Within PBEsol, the band of the symmetric Hf-C stretch of CH bonded to two C and Hf (one mode per cell) at the reacting site after the step HfCp(NMe2)3 → Hf(C5H5)(NMe2)2* + NMe2* on bare p(2x2) Si(100) slab with buckled Si–Si dimers (in-plane cell area of 1.2 nm²) (remark: the product may have lower forms) is found to have a harmonic wavenumber of 309 cm-1. Within r2SCAN+rVV10, a gain peak (mostly the Si-O stretch of O bonded to Hf and Si) in the infrared difference spectrum (after less before, reacting groups only, field normal to the surface, 20 cm-1 line width) of the step O-Hf(C5H5)(NMe2)(OH)* + H2O → O-Hf(C5H5)(OH)2* + HNMe2 (earlier: HfCp(NMe2)3 binds at O-H and loses NMe2 as HNMe2, then H2O replaces the grafted group's NMe2 with OH, releasing HNMe2) on OH-terminated α-cristobalite SiO2(101) with 4.9 single Si-OH groups per nm² (in-plane cell area of 1.6 nm²) (remark: such values missed their lab check in r2SCAN+rVV10; the product may have lower forms) is found to have a harmonic wavenumber of 1058 cm-1. The S-Ti pair (SO–TiHf) in m-hafnium oxide (charge +4, at a 3-fold site of O, C1 symmetry, local vibrational mode: the 2nd highest of 2, mainly a stretch of O-S) was studied in HSE06 at r2SCAN's lattice (remark: its lab check passed, but had no case like this; may lie within the host's longitudinal optical band), where its harmonic wavenumber equals 899 cm-1. Within r2SCAN+rVV10, the band of the umbrella of CH3 bonded to Al (one mode per cell) at the reacting site after the step AlMe3 → AlMe2* + Me* on ruthenium(0001) carrying a quarter monolayer of oxygen in hcp hollows, (2×2) (in-plane cell area of 1.0 nm²) (remark: such values missed their lab check in r2SCAN+rVV10; the product may have lower forms) is found to have a harmonic wavenumber of 1197 cm-1 and a harmonic wavenumber with D in place of H of 941 cm-1. The band of the free N-H stretch of hydrogen-bonded NH2 bonded to Hf and Si (the higher in wavenumber of 2 such; one mode per cell) at the reacting site after the step N-HfCl(NH2)2* + NH3 → N-Hf(NH2)3* + HCl (earlier: HfCl4 binds at N-H and loses Cl as HCl, then NH3 replaces the grafted group's Cl with NH2, releasing HCl (twice)) on β-Si3N4(0001) with 6.0 NH2 and 6.0 NH per nm² (1.5 nm² cell) was studied in rev-vdW-DF2 (remark: such values missed their lab check in r2SCAN+rVV10; the product may have lower forms), where its harmonic wavenumber equals 3442 cm-1. Within PBEsol, the band of the antisymmetric W-F stretch of F bonded to Mo and W (2 modes per cell) at the reacting site after the step WF6 → WF5* + F* on bare Mo(110) (1.1 nm² cell) (remark: such values missed their lab check in r2SCAN+rVV10; the product may have lower forms) is found to have a harmonic wavenumber (intensity-weighted mean) of 499 cm-1. The band of the Si-Cl stretch of Cl bonded to Si (mixed with the Si-Si stretch of Si bonded to three Cl and Si; the higher in wavenumber of 2 such; one mode per cell) at the reacting site after the step O-H* + O-Si(SiCl3)Cl2* → (O)2Si(SiCl3)Cl* + HCl (earlier: Si2Cl6 binds at O-H and loses Cl as HCl; SiCl3 = trichlorosilyl) on amorphous InGaZnO4 with 6.9 OH/nm² (in-plane cell area of 1.2 nm²) was studied in r2SCAN+rVV10 (remark: such values missed their lab check in r2SCAN+rVV10; one small patch, and a learned potential made the glass; the product may have lower forms), where its harmonic wavenumber equals 603 cm-1 and its harmonic wavenumber with D in place of H equals 603 cm-1. Within PBEsol, the band of the rock of CH3 bonded to Si (mixed with the bend of OH bonded to two Al; the highest in wavenumber of 3 such; 2 modes per cell) at the reacting site before the step O-SiMe3* + Al2Me6 → O-Al2Me5* + SiMe4 (earlier: SiMe3(NMe2) binds at O-H and loses NMe2 as HNMe2) on hydroxylated α-Al2O3(0001), with 15.3 bridging OH per nm² (1.4 nm² cell) (remark: such values missed their lab check in r2SCAN+rVV10) is found to have a harmonic wavenumber (intensity-weighted mean) of 812 cm-1. A gain peak (mostly the antisymmetric C-H stretch of CH3 bonded to N; the highest in wavenumber of 3 such) in the infrared difference spectrum (after less before, reacting groups only, field normal to the surface, 20 cm-1 line width) of the step O-H* + Hf(NMe2)4 → O-Hf(NMe2)3* + HNMe2 on OH/4H-SiC(0001) (1 ML, Si on-top sites) (in-plane cell area of 1.0 nm²) was studied in r2SCAN+rVV10 (remark: an idealized termination; the product may have lower forms), where its harmonic wavenumber equals 3025 cm-1. Within r²SCAN, the C-Ga pair (CO–GaHf) in HZO (Pc, #7) (polar orthorhombic phase, Hf and Zr in alternate (001) planes, charge +3, at a 3-fold site of O, C1 symmetry, local vibrational mode: the highest of 4) (remark: its lab check passed, but had no case like this; the structure may be metastable in r2SCAN) is found to have a harmonic wavenumber of 1135 cm-1 and a harmonic wavenumber (¹³C in place of ¹²C at the defect's C) of 1101 cm-1. Si on Al's site next to interstitial N in wurtzite AlN (P63mc) (charge +1, Cs symmetry, local vibrational mode: the 2nd highest of 2, mostly of atoms other than the defect's N and Si, in a phonon gap) was studied in RPBE at r2SCAN's lattice (remark: its lab check passed, but had no case like this), where its harmonic wavenumber equals 600 cm-1. Within r²SCAN, the C-Sn pair (CGe–SnGe) in diamond-cubic germanium (Fd-3m, #227) (at the measured lattice, charge 0, C3v symmetry, local vibrational mode: the 2nd highest of 2) is found to have a harmonic wavenumber of 518 cm-1, a harmonic wavenumber (64-site cell, one k-point) of 496 cm-1 and a harmonic wavenumber (¹³C in place of ¹²C at the defect's C) of 499 cm-1. The Al-Zr pair (AlLa–ZrLa) in hexagonal lanthanum oxide (charge -1, C1 symmetry, local vibrational mode: the 2nd highest of 4 found about its light atoms) was studied in PBEsol at r2SCAN's lattice (remark: its lab check passed, but had no case like this), where its harmonic wavenumber equals 657 cm-1. The Mo-O pair (Mo_In–O_i) in bixbyite indium oxide (charge +1, C1 symmetry, local vibrational mode: the 2nd highest of 6) was studied in PBEsol at r2SCAN's lattice (remark: its lab check passed, but had no case like this), where its harmonic wavenumber equals 700 cm-1. The C-P pair (CS–PS) in 2H-molybdenum disulfide (2H polytype, at the measured lattice, charge -1, C3v symmetry, local vibrational mode: the 2nd highest of 2) was studied in PBEsol, where its harmonic wavenumber equals 531 cm-1.